We ran HSE06 on the rhombohedral C2 Nb2 Ta1 (11-20) surface (space group R-3m, no. 166) (4.7 Å thick film) and found that its density of states within about 0.2 eV of the Fermi energy is 0.535 states/eV per atom.

We ran N12 on Ag4CuAl3 (space group P2/m) and found that its density of states within about 0.2 eV of the Fermi energy is 0.254 states/eV per atom.

We ran MGGAC on Fe2AlSi (space group P4/mmm) and found that its density of states within about 0.2 eV of the Fermi energy is 0.760 states/eV per atom and its average electron speed at the Fermi level is 2.846 10⁵ m/s.

When the orthorhombic Au1 Nb1 Pt1 (010) surface (space group Cmcm, no. 63) (14.9 Å thick film) is calculated with r2SCAN, the density of states within about 0.2 eV of the Fermi energy is 0.627 states/eV per atom.